Calculated properties

compound, symmetry, case, theory, remark, result
Hf2 O8 Sn1 Ti1, "P2, monoclinic", -, LDA, doubtful, harmonic mean of the directional hole effective masses 3.760 m0
Ag2 Ga2 Mg4 S5 Se3, "P1, triclinic", -, r²SCAN, -, harmonic mean of the directional hole effective masses 1.265 m0; enthalpy of mixing ΔH_mix from the Pmn21 end members AgMg2GaS4 and AgMg2GaSe4 2.375 meV/atom
Br12 K1 Rb3 Se2, "P-4m2, tetragonal", -, PBEsol+D3(BJ), doubtful, harmonic mean of the directional hole effective masses 1.221 m0
ZrNCl, R-3m, -, r²SCAN+rVV10, -, harmonic mean of the directional hole effective masses 0.954 m0
Mg2 O6 Sn1 Zr1, "I4/m, tetragonal", -, GGA-PBE, doubtful, harmonic mean of the directional hole effective masses 1.504 m0
As1 O4 P1, "Pnma, orthorhombic", "two-dimensional structure, layer count 2", r²SCAN+D3(BJ), doubtful, harmonic mean of the directional hole effective masses 5.520 m0
Ge1 Si4 Sn1, "Imm2, orthorhombic", -, r²SCAN, -, harmonic mean of the directional hole effective masses 0.177 m0
Ga2 Se1 Te1, "P3m1, trigonal", -, PBE+D3(BJ), -, harmonic mean of the directional hole effective masses 0.119 m0; Voigt–Reuss–Hill shear modulus 18.76 GPa; VRH Young's modulus 46.41 GPa; elastic stiffness coefficient c11 80.91 GPa; elastic stiffness coefficient c12 22.38 GPa
Hf1 O3 Sn1, "R-3, rhombohedral", -, LDA, -, harmonic mean of the directional hole effective masses 0.540 m0
As1 S1 Se2 Tl3, "Cm, monoclinic", -, r²SCAN, -, harmonic mean of the directional hole effective masses 0.444 m0; enthalpy of mixing ΔH_mix from the R3m end members Tl3AsSe3 and Tl3AsS3 1.817 meV/atom
Ag2 Al1 Ga1 Te4, "I-4, tetragonal", -, GGA-PBEsol, -, harmonic mean of the directional hole effective masses 0.158 m0; enthalpy of mixing ΔH_mix from the I-42d end members AgAlTe2 and AgGaTe2 0.935 meV/atom
Pt1 S1 Se5 Sn2, "Cm, monoclinic", -, rev-vdW-DF2, doubtful, harmonic mean of the directional hole effective masses 0.439 m0
Cd2 Cs3 F9 Pb1, "P-3m1, trigonal", -, PW91, -, harmonic mean of the directional hole effective masses 1.148 m0; enthalpy of mixing ΔH_mix from the Pm-3m end members CsPbF3 and CsCdF3 -1.690 meV/atom
S5 Se1 Sn2 Zr1, -, two-dimensional structure, rSCAN, -, harmonic mean of the directional hole effective masses 0.489 m0
Hg1 Pb1 Te2, "R3m, rhombohedral", "two-dimensional structure, layer count 2", SCAN, -, harmonic mean of the directional hole effective masses 0.295 m0
Al2 S1 Se1, "P-6m2, hexagonal", -, r²SCAN+D4, -, harmonic mean of the directional hole effective masses 0.626 m0; Voigt–Reuss–Hill shear modulus 18.84 GPa; VRH Young's modulus 47.04 GPa; elastic stiffness coefficient c11 108.7 GPa; elastic stiffness coefficient c12 29.28 GPa; elastic stiffness coefficient c13 8.22 GPa
Ge2 Sb1 Sc1 Se5, "P3m1, trigonal", "two-dimensional structure, number of layers: 1", GGA-PBE, -, harmonic mean of the directional hole effective masses 0.301 m0
2H-lead iodide, -, "two-dimensional structure, layer count 2", PBE+D3(BJ), -, harmonic mean of the directional hole effective masses 2.145 m0
As4 Cd3 Li4 Zn1, "P-43m, cubic", -, PBE+D3(BJ)+U, -, harmonic mean of the directional hole effective masses 0.095 m0; Voigt–Reuss–Hill shear modulus 34.74 GPa; VRH Young's modulus 86.35 GPa; maximum phonon frequency at Γ (simulation cell) 337.5 1/cm; enthalpy of mixing ΔH_mix from the F-43m end members LiCdAs and LiZnAs 3.831 meV/atom; isotropic Poisson ratio (VRH) 0.243
Hf2 S8 Ti1 Zr1, "P2/m, monoclinic", "two-dimensional structure, number of layers: 1", PBE+D3(BJ), -, harmonic mean of the directional hole effective masses 0.225 m0
Ge1 S2 Sn1, "Pmc21, orthorhombic", -, rev-vdW-DF2, -, harmonic mean of the directional hole effective masses 0.781 m0
SnSi2Ge3C6, Cm, -, GFN1-xTB (tight binding), -, harmonic mean of the directional hole effective masses 0.978 m0; enthalpy of mixing ΔH_mix from the Cm end members SnSi5C6 and SnGe5C6 -65.17 meV/atom
Mo1 Te4 W1, "C2/m, monoclinic", "two-dimensional structure, layer count 2", rev-vdW-DF2, doubtful, harmonic mean of the directional hole effective masses 0.551 m0
S1 Se1 Te1 Zn3, "Cm, monoclinic", -, GGA-PBE, doubtful, harmonic mean of the directional hole effective masses 0.234 m0